Computed values

When a neutral Nb-on-S antisite defect (next to 2 Mo and 1 W) in orthorhombic Mo1 Nb1 S8 W2 (Pmm2) (24-atom simulation cell, with respect to the elemental phases) is calculated with r²SCAN+D3(BJ), the ΔE<sub>f</sub> is 2.91 eV. We ran r2SCAN on the neutral As self-interstitial in lautite (CuAsS) (24-atom simulation cell, with respect to the elemental phases) and found that its ΔE<sub>f</sub> is 2.40 eV. When a neutral N vacancy (next to 3 Si) in Ge3Si3N8 (P-6) (28-atom cell, from the pure elements) is calculated with LDA (remark: doubtful: it includes the strain energy of another functional's geometry), the ΔE<sub>f</sub> is 6.21 eV. We ran PBE on the neutral Ta vacancy (site 2 of 2) in monoclinic C5 Hf2 Ta3 (C2/m) (30-atom simulation cell, with respect to the elemental phases) and found that its ΔE<sub>f</sub> is 5.32 eV. When a neutral B-on-P antisite defect in rhombohedral B6 P1 (R-3m) (supercell of 28 atoms, under phosphorus-rich conditions) is calculated with PBE (remark: doubtful: it includes the strain energy of another functional's geometry), the ΔE<sub>f</sub> is 4.38 eV. We ran PBE on a neutral Mg vacancy in MgZnSe2 (P3m1) (36-atom cell, from the pure elements) (remark: doubtful: it includes the strain energy of another functional's geometry) and found that its ΔE<sub>f</sub> is 4.38 eV. We ran r2SCAN on the neutral O vacancy (next to 4 La) in cubic La2 O7 Sn2 (Fd-3m) (44-atom simulation cell, with respect to the elemental phases) and found that its ΔE<sub>f</sub> is 7.63 eV. We ran r2SCAN on the neutral Ti vacancy (site 1 of 2) in orthorhombic ordered Hf<sub>0.25</sub>Zr<sub>0.25</sub>Ti<sub>0.5</sub>O<sub>2</sub> (Cmm2) (24-atom simulation cell, with respect to the elemental phases) (remark: doubtful: it includes the strain energy of another functional's geometry) and found that its ΔE<sub>f</sub> is 16.15 eV. We ran r2SCAN on the neutral Zr vacancy in hexagonal Laves phase ZrOs<sub>2</sub> (supercell of 36 atoms, under osmium-rich conditions) (remark: doubtful: it includes the strain energy of another functional's geometry) and found that its ΔE<sub>f</sub> is 2.76 eV. We ran PBEsol on the neutral Nb vacancy in hexagonal Mo1 N2 Nb1 (P-6m2) (36-atom simulation cell, with respect to the elemental phases) and found that its ΔE<sub>f</sub> is 0.66 eV. We ran PBEsol on a neutral Ni-on-Co antisite defect in rhombohedral Co1 Ni1 Si4 (R-3m) (24-atom simulation cell, with respect to the elemental phases) and found that its ΔE<sub>f</sub> is 0.48 eV. When the neutral N vacancy (next to 2 In and 4 Sc) in tetragonal ordered Sc<sub>0.75</sub>In<sub>0.25</sub>N (I4/mmm) (32-atom simulation cell, with respect to the elemental phases) is calculated with PBEsol, the ΔE<sub>f</sub> is 2.15 eV. We ran LDA on a neutral Ca vacancy in Na4CaCS (P-6m2) (28-atom cell, from the pure elements) (remark: doubtful: it includes the strain energy of another functional's geometry) and found that its ΔE<sub>f</sub> is 1.13 eV. We ran optB86b-vdW on the neutral Sn vacancy in rhombohedral Se2 Sn1 Zn1 (R3m) (28-atom simulation cell, with respect to the elemental phases) (remark: doubtful: it includes the strain energy of another functional's geometry) and found that its ΔE<sub>f</sub> is 1.68 eV. We ran PET-OMat-S (machine-learned potential) on a neutral Al-on-Sb antisite defect (next to 4 Ga) in trigonal Al1 Ga2 Sb3 (P3m1) (24-atom simulation cell, with respect to the elemental phases) and found that its ΔE<sub>f</sub> is 1.32 eV. When the neutral Zn vacancy (site 2 of 2) in monoclinic ordered Cd<sub>0.6</sub>Zn<sub>0.4</sub>S (Cm) (30-atom simulation cell, with respect to the elemental phases) is calculated with SevenNet-l3i5 (machine-learned potential), the ΔE<sub>f</sub> is 3.51 eV. We ran r²SCAN+rVV10 on the neutral Si vacancy (site 3 of 4) in orthorhombic Si4 Ta1 Ti1 (Amm2) (30-atom simulation cell, with respect to the elemental phases) (remark: doubtful: it includes the strain energy of another functional's geometry) and found that its ΔE<sub>f</sub> is 0.30 eV. We ran PBEsol on the neutral Si self-interstitial in beta-ZrSi (supercell of 24 atoms, under silicon-rich conditions) and found that its ΔE<sub>f</sub> is 4.06 eV. When a neutral H interstitial defect in spinel MgIn<sub>2</sub>O<sub>4</sub> (28-atom simulation cell, with respect to the elemental phases) is calculated with PBE, the ΔE<sub>f</sub> is 1.28 eV. We ran PBE on the neutral P vacancy (site 3 of 4) in monoclinic ordered Ga<sub>0.6</sub>Al<sub>0.4</sub>P<sub>0.8</sub>As<sub>0.2</sub> (Cm) (30-atom simulation cell, with respect to the elemental phases) (remark: doubtful: it includes the strain energy of another functional's geometry) and found that its ΔE<sub>f</sub> is 3.75 eV. When a neutral H interstitial in SiC (Amm2) (under +3% of biaxial strain in the (001) plane (on the ordered crystal's own axes), 32-atom cell, Si-rich) is calculated with PW91 (remark: doubtful: it includes the strain energy of another functional's geometry), the ΔE<sub>f</sub> is 1.12 eV. We ran PBE on a neutral Ta-on-Si antisite defect (site 1 of 2) in orthorhombic Si4 Ta1 Ti3 (Pmmm) (32-atom simulation cell, with respect to the elemental phases) (remark: doubtful: it includes the strain energy of another functional's geometry) and found that its ΔE<sub>f</sub> is 1.13 eV. When the neutral Se vacancy (next to 3 Mo) in trigonal Mo2 S4 Se2 W1 (P3m1) (36-atom simulation cell, with respect to the elemental phases) is calculated with rev-vdW-DF2, the ΔE<sub>f</sub> is 2.68 eV. We ran PBEsol on the neutral Ni vacancy in cubic Ni4 Zn1 Zr1 (F-43m) (24-atom simulation cell, with respect to the elemental phases) and found that its ΔE<sub>f</sub> is 1.66 eV.